DFT results

[r2SCAN+U] Sr3Y2BiCu3FeO12 (space group Amm2, #38): avg. Bader charge (Sr) = 1.60 e, avg. Bader charge (Y) = 2.24 e, avg. Bader charge (Bi) = 1.75 e, avg. Bader charge (Cu) = 1.11 e, avg. Bader charge (Fe) = 1.77 e, avg. Bader charge (O) = -1.34 e
[DFT (r2SCAN)] SrLa5N6 (space group C2/m, #12): abs. cross section per particle volume (small sphere in water, 400–700 nm) = 11 μm²/μm³, abs. cross section per particle volume (small sphere in water, 700–1350 nm) = 7.3 μm²/μm³
[r2SCAN+rVV10] FeNb2Se6 (space group C2/m, #12) (remark: metallic, and in good metals electrons carry most of the heat): K/G = 2.16, longitudinal wave speed cL = 3.28 km/s, transverse sound velocity = 1.75 km/s, average acoustic velocity = 1.96 km/s, characteristic Debye temperature Θ = 208 K, minimum lattice contribution to the thermal conductivity = 0.48 W m⁻¹ K⁻¹
[DFT (r2SCAN)] BiNbO4 (space group Cmc2_1, #36): average QTAIM atomic volume of Bi = 18.9 Å^3, average QTAIM atomic volume of Nb = 9.1 Å^3, average QTAIM atomic volume of O = 13.9 Å^3
[DFT (r2SCAN)] NiIrCuGa (space group F-43m, #216), Mössbauer hyperfine parameters of 193Ir: Ir IS vs. Ir metal = -0.58 mm/s, quadrupole splitting ΔEQ of Ir = 0.00 mm/s
[r2SCAN+rVV10] SrLaCuSe3 (space group Cmcm): conduction-band effective mass along a = 0.43 m_e, electron effective mass along b = 1.1 m_e, c-axis electron effective mass = 1.1 m_e
[DFT (r2SCAN)] GdNiSb2 (space group P4/nmm, #129): logarithmic volume derivative of the magnetic moment = 0.04, bulk modulus = 76.6 GPa
[DFT (r2SCAN)] Y3CoAlS7 (space group P6_3, #173): avg. Bader charge (Y) = 2.06 e, avg. Bader charge (Co) = 0.94 e, avg. Bader charge (Al) = 2.36 e, avg. Bader charge (S) = -1.35 e
[DFT (r2SCAN)] Hf2Zr2Pd (space group C2/m) (remark: metallic, and in good metals electrons carry most of the heat): K/G = 2.98, longitudinal wave speed cL = 4.04 km/s, transverse sound velocity = 1.95 km/s, average acoustic velocity = 2.19 km/s, characteristic Debye temperature Θ = 237 K, minimum lattice contribution to the thermal conductivity = 0.58 W m⁻¹ K⁻¹
[DFT (r2SCAN)] Dy11Ni4In9 (space group Cmmm, #65): In 5p orbital occupancy per atom = 2.3, normalized first moment of the occupied In 5p projected density of states about EF = -2.27 eV
[r2SCAN+U] LaCoSeO6 (space group P312): bandgap pressure coefficient αP = 22.3 meV/GPa, calculated band gap volume deformation potential = -3.68 eV, calculated aV (lowest direct gap) = -3.65 eV, bulk modulus = 165 GPa
[r2SCAN+rVV10] hörnesite (Mg3(AsO4)2·8H2O): H 1s orbital occupancy per atom = 0.4, mean energy of the filled hydrogen 1s states measured from the valence band edge = -6.61 eV, As 4s orbital occupancy per atom = 0.5, mean energy of the filled arsenic 4s states measured from the valence band edge = -7.80 eV, As 4p orbital occupancy per atom = 1.2, mean energy of the filled arsenic 4p states measured from the valence band edge = -4.07 eV
[DFT (r2SCAN)] BiRhTiO6 (space group P312, #149): Bi 6s contribution to N(EF) in states per eV per Bi atom = 0.047, Bi 6p contribution to N(EF) in states per eV per Bi atom = 0.012, Rh 4d contribution to N(EF) in states per eV per Rh atom = 1.11, Ti 3d contribution to N(EF) in states per eV per Ti atom = 0.076, O 2p contribution to N(EF) in states per eV per O atom = 0.20
[r2SCAN+rVV10 shifted to the HSE06 gap] RbNa2VS4 (space group I-42m, #121): calculated optical absorption onset relative to Eg = 0.01 eV, energy at which direct absorption first reaches 10 per micrometre = 2.70 eV, direct absorption coefficient at 589 nm = 0.00 per μm, ideal solar cell efficiency for a 0.5 μm thick absorber with direct absorption only = 14.0 %
[DFT (r2SCAN)] Ca3Pt4Ge4 (space group Immm, #71): ε″ (interband, 0.5 eV) = 53, ε″ (interband, 0.75 eV) = 57, ε″ (interband, 1 eV) = 27, ε″ (interband, 1.25 eV) = 23, ε″ (interband, 1.5 eV) = 18, ε″ (interband, 2 eV) = 11
[r2SCAN+rVV10] CsYIn2I6 (space group R3): first-neighbor distance r(Y–I) = 3.01 Å, first-neighbor distance r(In–I) = 3.32 Å, first-neighbor distance r(Cs–I) = 3.75 Å
[DFT (r2SCAN)] CuIrTeO6 (space group P-31c): logarithmic volume derivative of the magnetic moment = 0.02, bulk modulus = 121 GPa
[DFT (r2SCAN)] Mg14ZnAl (space group P-6m2, #187): volume = 21.4 Å^3/atom
[DFT (r2SCAN)] La4RhZn3 (space group P4/mmm, #123): λ at the reflectance dip = 610 nm, reflectance at the dip minimum = 54 %
[r2SCAN shifted to the HSE06 gap] UTa2O8 (space group C2/m, #12): refractive index at 589 nm for light polarized along b = 2.15, RI at 589 nm (39° from the c axis) = 2.24, refractive index at 589 nm in a direction 27° from the a axis = 2.32
[r2SCAN+U] NaVO2 (space group C2/m, #12): V 3d orbital occupancy per atom = 3.1, mean energy of the filled vanadium 3d states measured from the valence band edge = -2.47 eV, O 2p orbital occupancy per atom = 5.1, mean energy of the filled oxygen 2p states measured from the valence band edge = -4.23 eV
[DFT (r2SCAN)] NiPt2S4 (space group Fd-3m): volume = 16.8 Å^3/atom
[r2SCAN + SOC] Ag5ScF8 (space group I-4): valence-band spin splitting = 2 meV, conduction-band spin splitting = 0.00 meV
[r2SCAN+rVV10] KLaS4 (space group P4/nbm, #125): volume = 24.8 Å^3/atom